Computed values

1. HfO2(-111) (monoclinic, fluorinated, F coverage 18.3 nm⁻²), surface Hf atom (bonded to 3 O and 4 F, and to F of the adsorbate; 2.2 Å below the adsorbate-free surface's top heavy atom) beside intact adsorbed MoF6, adsorbed at an areal density of 0.76/nm²: PBEsol ΔSCF on r2SCAN+rVV10 geometries (remark: its lab check passed, but had no case like this; the surface is metastable, as it has a lower form; a bond of the surface opens; less sure for a transition metal in a compound) Hf 4f7/2 core-level shift with respect to the substrate line 1.03 eV